Computed values

## Mo(CH2CHCH)Cp(CO)2 adsorbed on Mo(110)
RPBE//rev-vdW-DF2 results
remark: the same calculation in rev-vdW-DF2 missed its lab check
ΔEf [Mo(s), CH4(g), H2O(g), H2(g) reference]: 10.80 eV

## CH adsorbed on Ru(0001) precovered with 11.8 O per nm², 1.02 nm² cell
optB88-vdW//rev-vdW-DF2 results
remark: the same calculation in rev-vdW-DF2 missed its lab check on clean surfaces
E_f (vs. CH4(g), H2(g)): 1.23 eV
change in E_ads with respect to the pristine surface (positive = less strongly bound): 0.75 eV

## OH adsorbed on Ni(111)
r2SCAN+rVV10//rev-vdW-DF2 results
remark: the same calculation in rev-vdW-DF2 missed its lab check
E_f (vs. H2O(g), H2(g)): -0.72 eV

## nitrogen substituting for oxygen in amorphous indium gallium zinc oxide (In:Ga:Zn = 2:1:1), O site, bond lengths before defect formation: 1.84 Å to Ga, 1.86 Å to Zn, 2.14 Å to In, εF at CBM, vs. ½N2 and ½O2
HSE06 hybrid DFT results
remark: a learned potential made the glass; not checked against measurements, and a related check on crystals missed; one site in one model
energy required to form the defect in charge state -1: 3.68 eV

## interstitial O in amorphous In-Ga-Zn oxide (In:Ga:Zn = 1:3:2), at a site where it rests at charge 0 as a peroxide ion, with O bonded to Ga at 1.87 Å, Zn at 2.03 Å, and O bonded to Zn at 2.13 Å, In at 2.20 Å, Fermi level at the conduction band minimum, against ½O2
DD-PBE0 results
remark: a learned potential made the glass; not checked against measurements, and a related check on crystals missed; one site in one model
energy required to form the defect in charge state -2: -2.22 eV

## V_Nb in a-Ni60Nb40, averaged over the different sites
PBEsol on r2SCAN geometries results
remark: not checked against measurements; a learned potential made the glass; only 2 sites gave a value; sites were chosen for an easy hop of the host's atom
formation energy referenced to bulk Nb: 2.59 eV

## COH on the Sc/Si-terminated ScSi(010) surface (c < a < b setting)
r2SCAN+rVV10//rev-vdW-DF2 results
remark: the same calculation in rev-vdW-DF2 missed its lab check; the program warned about an electronic state; some starts fell apart, so it may be short-lived
formation energy referenced to gas-phase CH4, H2O and H2: 2.32 eV

## N/Ti-terminated TiN(100) with adsorbed TiH
RPBE//rev-vdW-DF2 results
remark: the same calculation in rev-vdW-DF2 missed its lab check
E_form (ref. Ti(s), H2(g)): 1.79 eV

## NH2 adsorbed on Ir(111) precovered with 3.1 acac per nm², 1.61 nm² cell, acac: acetylacetonate
r2SCAN+rVV10//rev-vdW-DF2 results
remark: the same calculation in rev-vdW-DF2 missed its lab check on clean surfaces; the layer rearranges into a lower form than its reference; the layer has a lower arrangement that the search missed; the search may have missed a lower arrangement of the layer
E_f (vs. NH3(g), H2(g)): 0.14 eV

## NH/CoSi2(111) (Si-terminated, Si precoverage 16.1 nm⁻²), 1.12 nm² surface supercell
optB88-vdW//rev-vdW-DF2 results
remark: the same calculation in rev-vdW-DF2 missed its lab check on clean surfaces
E_f (vs. NH3(g), H2(g)): 0.50 eV
change in E_ads with respect to the pristine surface (positive = less strongly bound): 0.29 eV

## H* on Rh(111) with 9.9 pre-adsorbed O* per nm², 1.01 nm² surface supercell
RPBE//rev-vdW-DF2 results
remark: the same calculation in rev-vdW-DF2 missed its lab check on clean surfaces; the search may have missed a lower arrangement of the layer
H2(g)-referenced formation energy: 0.14 eV
change in E_ads with respect to the pristine surface (positive = less strongly bound): 0.51 eV

## substitutional Cl on the O site in amorphous In-Ga-O (In:Ga = 1:2), in place of an O atom that was bonded to Ga at 1.84 and 1.88 Å and In at 2.17 Å, Fermi level at the bottom of the conduction band, with 1/2 Cl2 and 1/2 O2 as references
DD-PBE0 results
remark: a learned potential made the glass; not checked against measurements; one site in one model; includes a lasting rearrangement of the glass
energy required to form the defect in charge state -1: 3.00 eV

## CHCHCHC/Cu(111)
RPBE//rev-vdW-DF2 results
remark: the same calculation in rev-vdW-DF2 missed its lab check
E_f (vs. CH4(g), H2(g)): 7.59 eV

## single F-for-O substitution in an amorphous InGaZnO4 model obtained by cooling at 3 K ps⁻¹, in place of an O atom that had three In neighbors at 2.06, 2.09 and 2.10 Å, Fermi level at the bottom of the conduction band, with 1/2 F2 and 1/2 O2 as references
r2SCAN meta-GGA results
remark: a learned potential made the glass; not checked against measurements; one site in one model; in a larger cell the conduction band may take its electrons
energy required to form the defect in charge state -1: -0.05 eV

## Mo(NH3)(CO)2 adsorbed on the Mo/N-terminated (001) surface of β-Mo2N
optB88-vdW//rev-vdW-DF2 results
remark: the same calculation in rev-vdW-DF2 missed its lab check; the surface itself rearranges
E_form (ref. Mo(s), CH4(g), H2O(g), NH3(g), H2(g)): 0.96 eV

## Al/Ir-terminated IrAl(110) with adsorbed CCHCHC
RPBE//rev-vdW-DF2 results
remark: the same calculation in rev-vdW-DF2 missed its lab check
E_f (vs. CH4(g), H2(g)): 6.36 eV

## F at an interstitial site in amorphous In-Zn oxide (In:Zn = 1:1 at. ratio), site occupied as fluoride at defect charge -1, F sitting 2.10 and 2.45 Å from two In cations and 2.44 Å from one Zn, electron chemical potential at the CBM, ½F2 reference state
DD-PBE0 results
remark: a learned potential made the glass; not checked against measurements; one site in one model
energy required to form the defect in charge state -1: -3.38 eV

## Pt(CH3)(cod) adsorbed on Si-terminated PtSi(011) (axes b < a < c), cod: 1,5-cyclooctadiene
r2SCAN+rVV10//rev-vdW-DF2 results
remark: the same calculation in rev-vdW-DF2 missed its lab check
E_form (ref. Pt(s), CH4(g), H2(g)): 7.64 eV

## CNH2 on the Si-terminated (110) surface of Mo5Si3
r2SCAN+rVV10//rev-vdW-DF2 results
remark: the same calculation in rev-vdW-DF2 missed its lab check
formation energy referenced to gas-phase CH4, NH3 and H2: 1.06 eV

## ScCp adsorbed on Al/Sc-terminated Al3Sc(111)
RPBE//rev-vdW-DF2 results
remark: the same calculation in rev-vdW-DF2 missed its lab check
E_form (ref. Sc(s), CH4(g), H2(g)): 4.68 eV

## substitutional N on the O site in amorphous In-Ga-O (In:Ga = 2:1), in place of an O atom that was bonded to Ga at 1.87 and 1.92 Å and In at 2.24 Å, Fermi level at the bottom of the conduction band, with 1/2 N2 and 1/2 O2 as references
HISS results
remark: a learned potential made the glass; not checked against measurements, and a related check on crystals missed; one site in one model; may include the glass's own relaxation
energy required to form the defect in charge state +1: 5.15 eV
energy required to form the defect in charge state -1: 3.72 eV

## fluorine substituting for oxygen in amorphous indium gallium zinc oxide (In:Ga:Zn = 3:1:1), where the host O had bonds of 1.83 Å to Ga and 2.07 and 2.20 Å to In, Fermi level at the bottom of the conduction band, with respect to 1/2 F2 and 1/2 O2
HSE06 hybrid DFT results
remark: a learned potential made the glass; not checked against measurements; one site in one model
energy required to form the defect in charge state +1: -1.12 eV

## SiH2* on Co/Si-terminated CoSi(100) with Si* preadsorbed at 12.8 nm⁻², 1.17 nm² surface supercell
r2SCAN+rVV10//rev-vdW-DF2 results
remark: the same calculation in rev-vdW-DF2 missed its lab check on clean surfaces; the slab's lower magnetic state isn't used
E_f (vs. SiH4(g), H2(g)): -0.35 eV
change in E_ads with respect to the pristine surface (positive = less strongly bound): 0.83 eV

## CCCC on the Al-terminated (100) surface of RuAl
optB88-vdW//rev-vdW-DF2 results
remark: the same calculation in rev-vdW-DF2 missed its lab check
E_f (vs. CH4(g), H2(g)): 7.68 eV

## fluorine substituting for oxygen in amorphous indium gallium zinc oxide (In:Ga:Zn = 3:1:2), former O site (4 × In, originally 2.08, 2.16, 2.20, 2.28 Å), EF at CB edge, vs. 1/2 F2 and 1/2 O2
HSE06 hybrid DFT results
remark: a learned potential made the glass; not checked against measurements; one site in one model
energy required to form the defect in charge state +1: -0.55 eV
energy required to form the defect in charge state -1: 0.68 eV

## cyclo[CCHCH(O)CHCH] surface species on tungsten (110)
optB88-vdW//rev-vdW-DF2 results
remark: the same calculation in rev-vdW-DF2 missed its lab check; some starts fell apart, so it may be short-lived
formation energy referenced to gas-phase H2O, CH4 and H2: 3.79 eV

## c-C(CCH3)CCCHCH on NiSi(111) with mixed Ni/Si termination
RPBE//rev-vdW-DF2 results
remark: the same calculation in rev-vdW-DF2 missed its lab check
E_f (vs. CH4(g), H2(g)): 9.14 eV

## missing Si atom close to the Si3N4/Si(001) heterointerface, 1.1 Å into the Si from interface 2, at a site bonded to 2 N + 2 Si, Fermi level at the VBM of Si, against Si
HISS results
remark: one site in one model; includes a wider rearrangement of the stack; not checked against measurements
formation energy of the +2 charge state: 1.34 eV
formation energy of the 0 charge state: 3.16 eV
formation energy of the -1 charge state: 3.85 eV
formation energy of the -2 charge state: 5.06 eV

## Cl_i in amorphous Ga2O3, relative to ½Cl2 with EF at the conduction band minimum, for a site whose q = -1 configuration is chloride, Cl bridging two Ga atoms at 2.24 and 2.67 Å
DD-PBE0 results
remark: a learned potential made the glass; not checked against measurements; one site in one model
energy required to form the defect in charge state -1: -1.81 eV

## SiN(CH3)2 on the Si-terminated (10-12) surface of TaSi2
RPBE//rev-vdW-DF2 results
remark: the same calculation in rev-vdW-DF2 missed its lab check
formation energy ΔEf with respect to gaseous CH4, NH3, SiH4 and H2: 1.63 eV

## H interstitial at the SiO2/Si0.75Ge0.25(001) interface (Si0.75Ge0.25 strained to Si), 2.0 Å into the amorphous SiO2 from interface 2, bonded to 1 O at charge +1, bonded to 1 H at charge -1, Fermi level at the VBM of Si0.75Ge0.25, against H2 molecules
HISS results
remark: one site in one model; not checked against measurements
formation energy of the +1 charge state: 0.62 eV

## an interstitial H2 molecule in amorphous In-Ga-Zn oxide (In:Ga:Zn = 1:1:2), mean over sites beside voids, Fermi level at the conduction band minimum, against H2 gas
HSE06 (relaxed in HSE06) results
remark: a learned potential made the glass; not checked against measurements
energy to form the defect with net charge 0 and H2 intact: 0.21 eV